compound; space group; system; theory; result
orthorhombic Zr4CoCu3; Pmm2; neutral zirconium-on-cobalt antisite (ZrCo), supercell of 32 atoms; LDA; N(E) within ~0.4 eV of E_F 1.049 states/eV per atom
monoclinic Mg2Au4Sn; C2/m; neutral vacant tin site (VSn), supercell of 42 atoms; HISS; N(E) within ~0.4 eV of E_F 0.248 states/eV per atom
tetragonal MgTiPt6; P4/mmm; -; r2SCAN+SOC; N(E) within ~0.4 eV of E_F 0.564 states/eV per atom
tetragonal TiTa2NbC4; P4/mmm; neutral niobium-on-tantalum antisite (NbTa), supercell of 32 atoms; r2SCAN; N(E) within ~0.4 eV of E_F 0.310 states/eV per atom
monoclinic Cr7Se8; C2/m; sulfur replacing selenium (SSe) (site 1 of 3), site fraction 1/16; r2SCAN; "N(E) within ~0.4 eV of E_F 0.479 states/eV per atom; near-E_F spin polarization 5.63 %; total magnetization of the cell 7.345 Bohr magnetons; largest atomic spin magnetic moment 3.473 Bohr magnetons"
tetragonal Hf3Ge2; P4/mbm; magnesium replacing hafnium (MgHf) (4-fold site), site fraction 1/18; PBEsol; N(E) within ~0.4 eV of E_F 0.567 states/eV per atom
tetragonal KFeAs; P4/nmm; -; vdW-DF2; "N(E) within ~0.4 eV of E_F 0.822 states/eV per atom; near-E_F spin polarization -36.94 %; largest atomic spin magnetic moment 0.544 Bohr magnetons"
monoclinic Hf2Ti3C4; C2/m; -; N12; N(E) within ~0.4 eV of E_F 0.281 states/eV per atom
La3HfBi5; P63/mcm; Y substituting for La, 1 in 12; HISS; N(E) within ~0.4 eV of E_F 0.240 states/eV per atom
hexagonal ZrV2; P6_3/mmc; molybdenum replacing vanadium (Mo_V) (site 2 of 2), site fraction 1/24; LDA; N(E) within ~0.4 eV of E_F 1.559 states/eV per atom
SrIrBN; P4/nmm; P substituting for N, 1 in 8; PBEsol; N(E) within ~0.4 eV of E_F 0.486 states/eV per atom
rhombohedral Pd3NiGa4; R3; -; AM05; N(E) within ~0.4 eV of E_F 0.313 states/eV per atom
tetragonal Pt9ZnSn2; P4/mmm; bismuth replacing tin (BiSn), site fraction 1/8; OFR2; N(E) within ~0.4 eV of E_F 0.522 states/eV per atom
tetragonal YRhPt2; P4/mmm; -; r2SCAN; N(E) within ~0.4 eV of E_F 0.817 states/eV per atom
La6InPb2; P-62m; -; vdW-DF-C09; N(E) within ~0.4 eV of E_F 1.384 states/eV per atom
tetragonal tungsten digermanide; I4/mmm; -; HSE06; N(E) within ~0.4 eV of E_F 0.149 states/eV per atom
rhombohedral HfW2C2; R-3m; boron replacing carbon (BC), site fraction 1/14; r2SCAN; N(E) within ~0.4 eV of E_F 0.401 states/eV per atom
orthorhombic La4Pt3Ag; Pmm2; zinc replacing silver (ZnAg), site fraction 1/4; HSE06; N(E) within ~0.4 eV of E_F 0.650 states/eV per atom
trigonal PtTiNb2S8; P3m1; tungsten replacing niobium (WNb) (site 2 of 2), site fraction 1/8; r2SCAN; N(E) within ~0.4 eV of E_F 0.345 states/eV per atom
tetragonal ZrNbZn6; P4/mmm; neutral vacant zinc site (VZn) (next to 4 Nb and 8 Zn), supercell of 32 atoms; vdW-DF; N(E) within ~0.4 eV of E_F 0.616 states/eV per atom
orthorhombic Mg5AgZn2; Fmmm; copper replacing zinc (CuZn), site fraction 1/8; r2SCAN+SOC; N(E) within ~0.4 eV of E_F 0.293 states/eV per atom
tetragonal Mg2Rh5GaB2; P4/mbm; zinc replacing gallium (ZnGa), site fraction 1/4; LDA (VWN); N(E) within ~0.4 eV of E_F 0.309 states/eV per atom
orthorhombic MoIrSi; Pnma; neutral vacant iridium site (VIr), supercell of 24 atoms; r2SCAN-L; N(E) within ~0.4 eV of E_F 0.706 states/eV per atom
purple plague (gold dialuminide); -; niobium replacing aluminum (NbAl), site fraction 1/16; PBEsol; N(E) within ~0.4 eV of E_F 0.310 states/eV per atom
Ru4Zn2GaGe; P4/mmm; neutral Ru-on-Ge antisite, 32-atom cell; vdW-DF-C09; N(E) within ~0.4 eV of E_F 1.074 states/eV per atom
orthorhombic Sc3Si; Pnma; -; r2SCAN; N(E) within ~0.4 eV of E_F 1.105 states/eV per atom
monoclinic Co2NiAgAl4; C2/m; iridium replacing cobalt (IrCo), site fraction 1/8; HSE06; N(E) within ~0.4 eV of E_F 0.295 states/eV per atom
rhombohedral Y3Ag2Al7; R-3m; -; r2SCAN; N(E) within ~0.4 eV of E_F 0.342 states/eV per atom
RuGa; P4/mmm; under -1.5% of biaxial strain in the (001) plane; SOGGA11; N(E) within ~0.4 eV of E_F 0.799 states/eV per atom
tetragonal Co3PtNi2Cu2Al8; I4mm; -; PBEsol; "N(E) within ~0.4 eV of E_F 0.381 states/eV per atom; near-E_F spin polarization 7.67 %; largest atomic spin magnetic moment 0.607 Bohr magnetons; ΔE_mix vs. P4mm Co2NiCuAl4 and P4mm Pt2NiCuAl4 1.502 meV per atom"
tetragonal Co2Ni3Al5; P4/mmm; neutral vacant nickel site (VNi) (site 2 of 2), supercell of 40 atoms; r2SCAN; N(E) within ~0.4 eV of E_F 0.469 states/eV per atom
triclinic Y3Co2Sn3; P-1; -; r2SCAN+SOC; N(E) within ~0.4 eV of E_F 0.608 states/eV per atom